- rhombohedral AlBN$_2$ in R3m, #160: PBE lattice constant a 2.866 angstrom, c-axis lattice parameter 14.06 angstrom, theoretical density 3.276 g cm⁻³, average nearest-neighbor distance 1.650 angstrom
- MnVPSb in P3m1, at 2 GPa: PBEsol magnetic moment per atom 0.44 μB per atom